Computed values

## Ni3Si in Pm-3m, Ni vacancy
PBEsol + transition-state theory with r2SCAN vibrations results
remark: the same calculation in r2SCAN missed its lab check on diffusion in compounds
log10(D<sub>defect</sub> / cm² s⁻¹) at 300 °C: -11.4

## YAl<sub>3</sub> in P6<sub>3</sub>/mmc, Al_Y–V_Y defect complex
r2SCAN + transition-state theory with r2SCAN vibrations results
remark: this method missed its lab check on diffusion in compounds
log10(D<sub>defect</sub>,c / cm² s⁻¹) at 300 °C: -27.6

## vacant Si site on the Si-terminated (211) facet of Ta<sub>2</sub>Si (structure type CuAl<sub>2</sub>), top atoms shifted to the lowest form found in the cut's own cell
PBEsol + transition-state theory with r2SCAN vibrations results
remark: the same calculation in r2SCAN missed its lab check on pure metals' adatoms; this form of the face wouldn't be stable in equilibrium
log10 of the defect diffusivity along [-111] in cm²/s at 300 °C: -13.1
log10 of the surface-layer thickness–diffusivity product for mass transport (δD, cm^3 s^-1), 100 °C, along [-111], at exact stoichiometry: -30.2
log10 of the surface-layer thickness–diffusivity product for mass transport (δD, cm^3 s^-1), 300 °C, along [-111], at exact stoichiometry: -23.1
log10 of the surface-layer thickness–diffusivity product for mass transport (δD, cm^3 s^-1), 400 °C, along [-111], at exact stoichiometry: -21.2

## Mo5Si3 in I4/mcm, interstitial Si
PBEsol + transition-state theory with r2SCAN vibrations results
remark: the same calculation in r2SCAN missed its lab check on diffusion in compounds
log10(D<sub>defect</sub>,c / cm² s⁻¹) at 300 °C: -5.1

## the Ir adatom on Si-terminated MnP-type IrSi(011), ideal cut, lowest-energy termination
RPBE + transition-state theory with r2SCAN vibrations results
remark: the same calculation in r2SCAN missed its lab check on pure metals' adatoms; the perfect crystal would probably distort at 0 K; the crystal distorts easily, so it may depend on the cell
base-10 logarithm of the defect diffusion coefficient (cm²/s) across [100] at 300 °C: -13.8

## hafnium adatom on the silicon-terminated (021) face of C49-phase HfSi<sub>2</sub>, ideal cut
PBEsol + transition-state theory with r2SCAN vibrations results
remark: the same calculation in r2SCAN missed its lab check on pure metals' adatoms; a lower path may exist; another, rearranged cut of this plane is lower; this ideal face wouldn't be stable in equilibrium
base-10 logarithm of the defect diffusion coefficient (cm²/s) across [100] at 300 °C: -19.2
common logarithm of the surface mass-transport product δD (cm³/s) across [100] in stoichiometric material at 100 °C: -62.1
common logarithm of the surface mass-transport product δD (cm³/s) across [100] in stoichiometric material at 300 °C: -43.6
common logarithm of the surface mass-transport product δD (cm³/s) across [100] in stoichiometric material at 400 °C: -38.5

## CaSi in Cmcm, Si self-interstitial
r2SCAN + transition-state theory with r2SCAN vibrations results
remark: this method missed its lab check on diffusion in compounds; a lower path may exist; uses lower magnetic states in which it wasn't relaxed
log10(D<sub>defect</sub>,c / cm² s⁻¹) at 300 °C: -5.4

## the Si adatom on Si-terminated ThSi2-type LaSi2(112), ideal cut, lowest-energy termination
r2SCAN + transition-state theory with r2SCAN vibrations results
remark: this method missed its lab check on pure metals' adatoms; a lower path may exist; this ideal face wouldn't be stable in equilibrium
log10 of the defect diffusivity along [-110] in cm²/s at 300 °C: -14.3

## Ir_ad on fcc Ir(111), ideal cut
RPBE + transition-state theory with r2SCAN vibrations results
remark: the same calculation in r2SCAN missed its lab check
log₁₀(D<sub>d</sub> / cm² s⁻¹) at 300 °C: -6.2
log10 of the surface diffusivity δD_s in cm³/s at 100 °C: -36.7
log10 of the surface diffusivity δD_s in cm³/s at 300 °C: -27.3
log10 of the surface diffusivity δD_s in cm³/s at 400 °C: -24.8

## Al vacancy on Al/Cu-terminated D513 Cu2Al3(11-20), ideal cut
RPBE + transition-state theory with r2SCAN vibrations results
remark: the same calculation in r2SCAN missed its lab check on pure metals' adatoms; this ideal face wouldn't be stable in equilibrium
log10 of the defect diffusivity along [001] in cm²/s at 300 °C: -7.3
log10 of the surface-layer thickness–diffusivity product for mass transport (δD, cm^3 s^-1), 100 °C, along [001], at exact stoichiometry: -27.1
log10 of the surface-layer thickness–diffusivity product for mass transport (δD, cm^3 s^-1), 300 °C, along [001], at exact stoichiometry: -21.3
log10 of the surface-layer thickness–diffusivity product for mass transport (δD, cm^3 s^-1), 400 °C, along [001], at exact stoichiometry: -19.6

## Cu vacancy on Al-terminated C2/m CuAl(11-1), top atoms shifted to the lowest form found in the cut's own cell, cell with β = 125°
r2SCAN + transition-state theory with r2SCAN vibrations results
remark: this method missed its lab check on pure metals' adatoms; a lower path may exist; another, rearranged cut of this plane is lower; this form of the face wouldn't be stable in equilibrium
log10 of the defect diffusivity along [1-10] in cm²/s at 300 °C: -14.8

## Ru adatom on Os<sub>2</sub>Al<sub>3</sub>-structured Ru<sub>2</sub>Al<sub>3</sub>(112) with mixed Al–Ru termination, ideal cut, lowest-energy termination
r2SCAN + transition-state theory with r2SCAN vibrations results
remark: this method missed its lab check on pure metals' adatoms; uses lower magnetic states in which it wasn't relaxed; this ideal face wouldn't be stable in equilibrium
log10 of the defect diffusivity along [-110] in cm²/s at 300 °C: -14.5
log10 of the surface-layer thickness–diffusivity product for mass transport (δD, cm^3 s^-1), 100 °C, along [-110], at exact stoichiometry: -43.4
log10 of the surface-layer thickness–diffusivity product for mass transport (δD, cm^3 s^-1), 300 °C, along [-110], at exact stoichiometry: -31.9
log10 of the surface-layer thickness–diffusivity product for mass transport (δD, cm^3 s^-1), 400 °C, along [-110], at exact stoichiometry: -28.7

## LuSi in Cmcm, Lu on Si's site paired with one Si vacancy
PBEsol + transition-state theory with r2SCAN vibrations results
remark: the same calculation in r2SCAN missed its lab check on diffusion in compounds
base-10 logarithm of the a-axis defect diffusivity in cm²/s at 300 °C: -31.9

## CoSi in P2<sub>1</sub>3, Co vacancy defect
PBEsol + transition-state theory with r2SCAN vibrations results
remark: the same calculation in r2SCAN missed its lab check on diffusion in compounds
log10(D<sub>defect</sub> / cm² s⁻¹) at 300 °C: -29.8

## Al vacancy on the Al-terminated (112) surface of D0_22 Al<sub>3</sub>Hf, top atoms shifted to the lowest form found in the cut's own cell
r2SCAN + transition-state theory with r2SCAN vibrations results
remark: this method missed its lab check on pure metals' adatoms; its lowest form is Hf vacancy plus Hf on Al's site
log10 of the defect diffusivity along [11-1] in cm²/s at 300 °C: -17.7
log10 of the surface-layer thickness–diffusivity product for mass transport (δD, cm^3 s^-1), 100 °C, along [11-1], at exact stoichiometry: -48.1
log10 of the surface-layer thickness–diffusivity product for mass transport (δD, cm^3 s^-1), 300 °C, along [11-1], at exact stoichiometry: -34.0
log10 of the surface-layer thickness–diffusivity product for mass transport (δD, cm^3 s^-1), 400 °C, along [11-1], at exact stoichiometry: -30.1

## AlZr in Cmcm, Zr vacancy defect
PBEsol + transition-state theory with r2SCAN vibrations results
remark: the same calculation in r2SCAN missed its lab check on diffusion in compounds; its lowest form is Al vacancy plus Al on Zr's site
lg D of the migrating defect in the [010] direction (b axis), D in cm² s⁻¹, 300 °C: -19.5

## Sc adatom on Al-terminated L12 Al3Sc(110), ideal cut, lowest-energy termination
r2SCAN + transition-state theory with r2SCAN vibrations results
remark: this method missed its lab check on pure metals' adatoms; its lowest form is Sc on Al's site plus Al adatom; uses lower magnetic states in which it wasn't relaxed
log10 of the defect diffusivity along [001] in cm²/s at 300 °C: -10.2
log10 of the surface-layer thickness–diffusivity product for mass transport (δD, cm^3 s^-1), 100 °C, along [001], at exact stoichiometry: -32.5
log10 of the surface-layer thickness–diffusivity product for mass transport (δD, cm^3 s^-1), 300 °C, along [001], at exact stoichiometry: -24.1
log10 of the surface-layer thickness–diffusivity product for mass transport (δD, cm^3 s^-1), 400 °C, along [001], at exact stoichiometry: -21.8

## YSi in Cmcm, Y–Si vacancy pair
r2SCAN + transition-state theory with r2SCAN vibrations results
remark: this method missed its lab check on diffusion in compounds; a lower path may exist; uses lower magnetic states in which it wasn't relaxed
log10(D<sub>defect</sub>,c / cm² s⁻¹) at 300 °C: -14.6

## Hf<sub>2</sub>Si in I4/mcm, Si_Hf–V_Hf defect complex
RPBE + transition-state theory with r2SCAN vibrations results
remark: the same calculation in r2SCAN missed its lab check on diffusion in compounds
log10(D<sub>defect</sub>,c / cm² s⁻¹) at 300 °C: -17.5

## Zr<sub>2</sub>Si in I4/mcm, Si self-interstitial
PBEsol + transition-state theory with r2SCAN vibrations results
remark: the same calculation in r2SCAN missed its lab check on diffusion in compounds
log10(D<sub>defect</sub>,c / cm² s⁻¹) at 300 °C: -6.4

## Al vacancy on the Al/Au-terminated (10-1) surface of P21/m AuAl, ideal cut, lowest-energy termination, cell with β = 92°
r2SCAN + transition-state theory with r2SCAN vibrations results
remark: this method missed its lab check on pure metals' adatoms; a lower path may exist; a lower form of the defect may exist; may depend on the cell's size; this ideal face wouldn't be stable in equilibrium
base-10 logarithm of the defect diffusion coefficient (cm²/s) across [010] at 300 °C: -11.6
common logarithm of the surface mass-transport product δD (cm³/s) across [010] in stoichiometric material at 100 °C: -34.0
common logarithm of the surface mass-transport product δD (cm³/s) across [010] in stoichiometric material at 300 °C: -25.4
common logarithm of the surface mass-transport product δD (cm³/s) across [010] in stoichiometric material at 400 °C: -23.0

## Ni adatom on Ni/Si-terminated fluorite NiSi2(110), ideal cut
RPBE + transition-state theory with r2SCAN vibrations results
remark: the same calculation in r2SCAN missed its lab check on pure metals' adatoms; this ideal face wouldn't be stable in equilibrium
log10 of the defect diffusivity along [-110] in cm²/s at 300 °C: -12.5

## Al adatom on Al-terminated D513 Ni2Al3(10-10), ideal cut, lowest-energy termination
r2SCAN + transition-state theory with r2SCAN vibrations results
remark: this method missed its lab check on pure metals' adatoms
log10 of the defect diffusivity along [010] in cm²/s at 300 °C: -7.8
log10 of the surface-layer thickness–diffusivity product for mass transport (δD, cm^3 s^-1), 100 °C, along [010], at exact stoichiometry: -20.9
log10 of the surface-layer thickness–diffusivity product for mass transport (δD, cm^3 s^-1), 300 °C, along [010], at exact stoichiometry: -16.9
log10 of the surface-layer thickness–diffusivity product for mass transport (δD, cm^3 s^-1), 400 °C, along [010], at exact stoichiometry: -15.8

## PdSi in Pnma, Pd_Si–V_Si defect complex
r2SCAN + transition-state theory with r2SCAN vibrations results
remark: this method missed its lab check on diffusion in compounds
lg D of the migrating defect in the [010] direction (b axis), D in cm² s⁻¹, 300 °C: -8.3

## Rh<sub>2</sub>Si in Pnma, Rh self-interstitial
r2SCAN + transition-state theory with r2SCAN vibrations results
remark: this method missed its lab check on diffusion in compounds
log10(D<sub>defect</sub>,c / cm² s⁻¹) at 300 °C: -5.8

## AlLi in Fd-3m, Al vacancy defect
RPBE + transition-state theory with r2SCAN vibrations results
remark: the same calculation in r2SCAN missed its lab check on diffusion in compounds; its lowest form is Li vacancy plus Li on Al's site
log10(D<sub>defect</sub> / cm² s⁻¹) at 300 °C: -12.9

## atomic Si(ads) on the Si-terminated (011) plane of MnP-type NiSi, ideal cut, lowest-energy termination
RPBE + transition-state theory with r2SCAN vibrations results
remark: the same calculation in r2SCAN missed its lab check on pure metals' adatoms
base-10 logarithm of the defect diffusion coefficient (cm²/s) across [100] at 300 °C: -4.8
common logarithm of the surface mass-transport product δD (cm³/s) across [100] in stoichiometric material at 100 °C: -15.5
common logarithm of the surface mass-transport product δD (cm³/s) across [100] in stoichiometric material at 300 °C: -13.5
common logarithm of the surface mass-transport product δD (cm³/s) across [100] in stoichiometric material at 400 °C: -12.9

## ZrAl<sub>3</sub> in I4/mmm, Zr self-interstitial, D023 structure
RPBE + transition-state theory with r2SCAN vibrations results
remark: the same calculation in r2SCAN missed its lab check on diffusion in compounds; its lowest form is Zr on Al's site plus Al interstitial
log₁₀(D<sub>d</sub> / cm² s⁻¹) of the defect itself at 300 °C, perpendicular to the c axis: -15.1

## Ru<sub>2</sub>Si in Pnma, Ru–Si vacancy pair
PBEsol + transition-state theory with r2SCAN vibrations results
remark: the same calculation in r2SCAN missed its lab check on diffusion in compounds; its lowest form is 2 × Ru vacancy plus Ru on Si's site; a lower path may exist
lg D of the migrating defect in the [010] direction (b axis), D in cm² s⁻¹, 300 °C: -18.5

## ZrSi in Cmcm, Si vacancy defect
r2SCAN + transition-state theory with r2SCAN vibrations results
remark: this method missed its lab check on diffusion in compounds
log10(D<sub>defect</sub>,c / cm² s⁻¹) at 300 °C: -9.7

## RhSi in P213, interstitial Rh
PBEsol + transition-state theory with r2SCAN vibrations results
remark: the same calculation in r2SCAN missed its lab check on diffusion in compounds
log10(D<sub>defect</sub> / cm² s⁻¹) at 300 °C: -11.2

## Pd<sub>2</sub>Si in P-62m, Pd_Si–V_Si defect complex
PBEsol + transition-state theory with r2SCAN vibrations results
remark: the same calculation in r2SCAN missed its lab check on diffusion in compounds; the vibrations may not be converged with the k-points; may not be converged with the cell's size; the crystal distorts easily, so it may depend on the cell; may be far off, as the crystal is nearly unstable
log10(D<sub>defect</sub>,c / cm² s⁻¹) at 300 °C: -5.6